DFT results

Thallium substituting for silicon (Tl_Si) in amorphous Si3N4 was studied in DFT-HSE06 (remark: this method failed its lab check in oxides; a learned potential made the glass), where its standard deviation over sites of the transition level above valence band (-1/-2) equals 0.55 eV, its standard deviation over sites of the transition level above valence band (-2/-3) equals 1.01 eV and its standard deviation over sites of the transition level above valence band (-1/-3) equals 0.71 eV.
Holes trapped by the film itself in amorphous SiNO (atomic ratio Si:N:O = 36.4:18.2:45.5) was studied in DFT-HSE06 (remark: this method failed its lab check in oxides; a learned potential made the glass; HSE06 spreads holes too much in silica; often metastable), where its standard deviation over sites of the transition level above valence band (+2/+1) equals 0.83 eV and its standard deviation over sites of the transition level above valence band (+2/0) equals 0.45 eV.
Within DFT-HSE06, Ge on Zr's site in amorphous ZrO2 (remark: this method failed its lab check; a learned potential made the glass; the carrier often lies away from the defect) is found to have a standard deviation over sites of the transition level above valence band (+1/0) of 0.12 eV.
Carbon substituting for silicon (C_Si) in amorphous SiNO (atomic ratio Si:N:O = 40:40:20) was studied in DFT-HSE06 (remark: this method failed its lab check in oxides; a learned potential made the glass; the carrier often lies away from the defect), where its standard deviation over sites of the transition level above valence band (+1/0) equals 0.37 eV.
Selenium substituting for hafnium (Se_Hf) in amorphous HfO (atomic ratio Hf:O = 33.3:66.7) was studied in DFT-HSE06 (remark: this method failed its lab check; a learned potential made the glass), where its standard deviation over sites of the transition level above valence band (+2/+1) equals 0.32 eV, its standard deviation over sites of the transition level above valence band (+1/0) equals 0.18 eV, its standard deviation over sites of the transition level above valence band (0/-1) equals 0.36 eV and its standard deviation over sites of the transition level above valence band (+2/0) equals 0.18 eV.
Vanadium substituting for tantalum in amorphous TaO (atomic ratio Ta:O = 28.6:71.4) was studied in DFT-HSE06 (remark: this method failed its lab check; a learned potential made the glass), where its standard deviation over sites of the transition level above valence band (+1/0) equals 0.26 eV, its standard deviation over sites of the transition level above valence band (0/-1) equals 0.21 eV, its standard deviation over sites of the transition level above valence band (-1/-2) equals 0.16 eV and its standard deviation over sites of the transition level above valence band (-2/-3) equals 0.14 eV.
Within DFT-HSE06, Cr on Si's site in amorphous SiO2 (remark: this method failed its lab check; a learned potential made the glass; HSE06 spreads holes too much in silica) is found to have a standard deviation over sites of the transition level above valence band (+1/0) of 0.08 eV, a standard deviation over sites of the transition level above valence band (0/-1) of 0.20 eV and a standard deviation over sites of the transition level above valence band (-1/-2) of 0.22 eV.
Niobium substituting for lanthanum (Nb_La) in amorphous LaO (atomic ratio La:O = 40:60) was studied in DFT-HSE06 (remark: this method failed its lab check; a learned potential made the glass), where its standard deviation over sites of the transition level above valence band (+2/+1) equals 0.20 eV, its standard deviation over sites of the transition level above valence band (+1/0) equals 0.32 eV, its standard deviation over sites of the transition level above valence band (0/-1) equals 0.26 eV, its standard deviation over sites of the transition level above valence band (+2/0) equals 0.19 eV and its standard deviation over sites of the transition level above valence band (+1/-1) equals 0.17 eV.
Within DFT-HSE06, carbon substituting for zinc (C_Zn) in amorphous InGaZnO (atomic ratio In:Ga:Zn:O = 14.3:14.3:14.3:57.1) (remark: this method failed its lab check; a learned potential made the glass; often metastable) is found to have a standard deviation over sites of the transition level above valence band (+2/0) of 0.18 eV.